formula	symmetry	method	result
CaYZn2Ge2	P-3m1	HSE	bulk modulus 64 GPa
CuF3	C2/m	TASK	largest spin moment on one atom 1.122 μB